Simulation summary

1. monoclinic Rb₃Tb₂TmTe₆ (space group C2/m): r2SCAN+rVV10 hole effective mass along [010] 0.37 mₑ, hole effective mass along [100] 0.37 mₑ, hole effective mass perpendicular to the ab plane 2.5 mₑ
2. rhombohedral AuIrSe₂ (space group R3̄m): DFT (r2SCAN) mh (∥ ab) 1.2 mₑ, mh* (∥ c) 0.57 mₑ
3. orthorhombic C₈H₄N₂ (space group Pmn2₁): r2SCAN+rVV10 hole effective mass along [010] 1.3 mₑ, hole effective mass along [100] 10 mₑ, mh* (∥ c) 13 mₑ
4. trigonal PbMnBr₆ (space group P3̄1m): r2SCAN+U+rVV10 mh (∥ ab) 1.9 mₑ, mh* (∥ c) 0.53 mₑ
5. C30H30O4 (space group P-1): r2SCAN+rVV10 mh* (∥ c) 0.90 mₑ, hole effective mass mh* at 8° from [100] 17 mₑ
6. monoclinic PdPuCl₆ (space group C2/m): r2SCAN+rVV10 effective hole mass mh parallel to [101̄] 0.81 mₑ, effective hole mass mh parallel to [101] 13 mₑ
7. triclinic C₁₄H₁₀BrMnN₂O₃S (space group P1̄): r2SCAN+rVV10 effective hole mass 25° away from the [111̄] direction 11 mₑ, effective hole mass 15° away from the [101] direction 30 mₑ
8. monoclinic AlPO₄ (space group P2₁): DFT (r2SCAN) hole effective mass along [010] 1.6 mₑ, hole effective mass along [100] 3.8 mₑ
9. KClO4 (space group Pnma): DFT (r2SCAN) hole effective mass along [010] 8.0 mₑ, mh* (∥ c) 10 mₑ, hole effective mass along [100] 31 mₑ
10. monoclinic NiUCl₆ (space group C2/m): r2SCAN+U+rVV10 hole effective mass mh* at 2° from [100] 7.2 mₑ, effective hole mass along a direction tilted 2° from the normal to the a–b plane 38 mₑ
11. ZnTeO3 (space group Pnma): DFT (r2SCAN) hole effective mass along [010] 0.63 mₑ, hole effective mass along [100] 2.5 mₑ, mh* (∥ c) 2.6 mₑ
12. trigonal KUTaS₆ (space group P312): r2SCAN+rVV10 mh (∥ ab) 1.0 mₑ, mh* (∥ c) 1.0 mₑ